Crystal; Case; Functional; Result
the gas-phase abstraction Sb(N(CH3)2)3 + OH → Sb(CH3NCH2)(N(CH3)2)2 + H2O; -; ωB97X-D3(BJ); "r(C–H) of the reacting bond in the first reactant 1.11 Å; Mayer bond order of the reacting C-H bond in the first reactant 0.95; Hirshfeld stockholder charge of the first reactant's antimony atom 0.45 e; q_Hirshfeld(C) at the reaction site in the first reactant -0.08 e"
reactant complex for gas-phase abstraction from In(CH3)3 by atomic bromine to give In(CH2)(CH3)2 and HBr; doublet; ωB97X-D3(BJ); "carbon–hydrogen distance for the bond that the reaction cleaves 1.09 Å; MBO(C–H) for the bond broken during the reaction 0.96; Br–H separation for the bond created by the reaction 3.49 Å; Mayer bond order (MBO) of the Br–H bond created during the reaction 0.00"
transition structure for CoH2(CH3)(PF3)3 formation from CoH(PF3)3 and CH4 by gas-phase oxidative addition; singlet path; ωB97X-D3(BJ); "breaking carbon–hydrogen bond distance 1.68 Å; breaking-bond C-H MBO 0.29; bond-forming Co···C distance 2.06 Å; BO_Mayer(Co–C) of the forming bond 0.74; bond-forming Co···H distance 1.45 Å; BO_Mayer(Co–H) of the forming bond 0.62"
transition state of the gas-phase abstraction Cu(P(CH3)3)(acac) + CH3 → Cu(CH3C(O)CHC(CH2)O)(P(CH3)3) + CH4; "doublet path; acac: acetylacetonate"; ωB97X-D3(BJ); "breaking carbon–hydrogen bond distance 1.29 Å; breaking-bond C-H MBO 0.57; bond-forming C···H distance 1.41 Å; BO_Mayer(C–H) of the forming bond 0.49"